DFT results

Crystal	Space group	Functional	Average volume per atom [Å³/atom]
SnZr<sub>2</sub>Se<sub>3</sub>Te<sub>3</sub>	P3m1, trigonal	r2SCAN+rVV10	28.5